crystal  case  functional  remark  enthalpy minus the summed enthalpies of the isolated reactants, all at 298 K [kJ/mol]
the reactant complex of the gas-phase silylation Ni(tmeda)Cl2 + Si2H6 → Ni(tmeda)(SiH3)Cl + SiH3Cl  triplet; tmeda: tetramethylethylenediamine  r²SCAN-D4//ωB97X-D3(BJ) (ωB97X-V for some structures)  not checked against measurements  -20.2